{"compound": "ScTaRuIr", "space_group": "F4̄3m", "system": "neutral Ta vacancy defect, 32-atom supercell, referenced to the pure elements", "method": "LDA", "remark": "doubtful: it includes the strain energy of another functional's geometry", "formation energy E_f [eV]": 1.44}